DFT results

1. Ba$_5$InSi$_2$ (space group Fmmm, orthorhombic): DFT-PBEsol density of states within about 0.4 eV of the Fermi energy 0.887 states/eV per atom
2. Pt3Ni2CuAl6 (space group P2/m): DFT-r2SCAN density of states within about 0.4 eV of the Fermi energy 0.328 states/eV per atom
3. Au$_2$Ag$_3$Pd$_5$Sn$_2$ (space group Cm, monoclinic): DFT-HSE06 calculated band gap E$_g$ 0.00 eV
4. CdInPSe (space group R3m, rhombohedral), (11$\bar{2}$0) surface, 10.5 Å film: DFT-HSE06 surface energy 0.48 J/m²
5. Cs$_2$TlTiCl$_6$ (space group R$\bar{3}$, rhombohedral), neutral V$_{\mathrm{Cl}}$ defect, 30-atom cell: r2SCAN+rVV10 net μ$_{spin}$ per cell 4 μ_B, maximum atom-resolved spin moment 1.295 μ_B
6. La$_6$CSb$_2$ (space group Fm$\bar{3}$m, cubic): DFT-r2SCAN formation enthalpy -0.70 eV per atom
7. Sn$_6$Te$_4$Se (space group C2, monoclinic): PET-OMAD-S (machine-learned potential) Hill shear modulus 13.31 GPa, E$_{Hill}$ 35.45 GPa, highest Gamma-point phonon wavenumber of the calculated cell 135.0 cm⁻¹, Voigt-Reuss-Hill Poisson ratio ν$_{VRH}$ 0.332, isotropic aggregate V$_P$ 2.813 km s⁻¹, isotropic aggregate V$_S$ 1.412 km s⁻¹
8. NaCrSe$_2$ (space group R3m, rhombohedral), (11$\bar{2}$0) surface, 3.7 Å film: HSE03 magnetic moment per atom 0.75 Bohr magnetons per atom
9. AuSn$_4$Sb$_3$ (space group Pmn2$_1$, orthorhombic): DFT-HSE06 calculated band gap E$_g$ 0.00 eV
10. Hf$_4$IrCo$_3$ (space group R$\bar{3}$m, rhombohedral): DFT-r2SCAN density of states within about 0.4 eV of the Fermi energy 0.427 states/eV per atom, spin polarization around the Fermi energy 64.24 %, maximum atom-resolved spin moment 1.549 μ_B
11. AuTlSb (space group Pna2$_1$, orthorhombic): N12 density of states within about 0.4 eV of the Fermi energy 0.324 states/eV per atom
12. ordered Hg$_{0.4}$Zn$_{0.6}$Se (space group Imm2, orthorhombic): SevenNet-0 (machine-learned potential) Hill shear modulus 15.83 GPa, E$_{Hill}$ 42.89 GPa, Voigt-Reuss-Hill Poisson ratio ν$_{VRH}$ 0.354, isotropic aggregate V$_P$ 3.355 km s⁻¹, isotropic aggregate V$_S$ 1.593 km s⁻¹, θ$_D$ from the mean sound velocity 179.2 K
13. Ni$_2$Sn$_3$, slab cut parallel to the (0001) plane, about 12 Å thick: DFT-PBEsol unit-cell edge length a 4.148 Å, average distance from each atom to its closest neighbor 2.554 Å, vertical height h between the lowest and highest atoms 10.40 Å
14. titanium orthosilicate (space group F$\bar{4}$3m, cubic), neutral V$_{\mathrm{O}}$ defect, 24-atom cell, from the pure elements: DFT-PBEsol energy of formation 5.80 eV
15. Y$_2$ScAg (space group P4/mmm, tetragonal), (1 1 0) surface, 4.9 Å film: DFT-PBEsol calculated band gap E$_g$ 0.00 eV
16. TaW3Mo4 (space group Immm), (010) surface, 6.7 Å film: DFT-r2SCAN workfunction 4.82 eV
17. YCo$_2$Ge$_2$ (space group P4/nmm, tetragonal), (1 0 0) surface, 4.0 Å film: DFT-PBEsol surface energy 1.63 J/m²
18. zinc metasilicate (space group Ibam, orthorhombic), Te$_{\mathrm{Si}}$ defect, 1 in 8: rev-vdW-DF2 (remark: doubtful: it includes the strain energy of another functional's geometry) substitution energy E$_{sub}$ 6.35 eV
19. TiSn$_2$S$_6$, vanadium-on-tin substitution in a sheet, 12.5% V: DFT-r2SCAN net μ$_{spin}$ per cell 1 μ_B, maximum atom-resolved spin moment 1.092 μ_B
20. CaMg2Cu4 (space group I4/mmm): TASK density of states within about 0.4 eV of the Fermi energy 0.336 states/eV per atom
21. Y$_4$ZnAl, slab cut parallel to the (101) plane, about 10 Å thick: WC density of states within about 0.2 eV of the Fermi energy 1.269 states/eV per atom
22. Au$_6$InSb (space group Pmm2, orthorhombic): PET-OMat-S (machine-learned potential) (remark: doubtful: the cell and its end members may not have kept one structure) mixing energy relative to Au$_3$In and Au$_3$Sb in the Pmmn structure 2.654 meV/atom
23. CdCu$_2$O$_3$ (space group Pmmn, orthorhombic): PBEsol+DMFT calculated band gap E$_g$ 1.99 eV
24. Pb6S3Se2Te (space group P-3m1), neutral Te-on-Se antisite, 36-atom cell, from the pure elements: DFT (LDA) energy of formation 0.51 eV